Simulation summary

## fcc FeH, (111) surface
DFT (r2SCAN) results
vacuum work function: 4.92 eV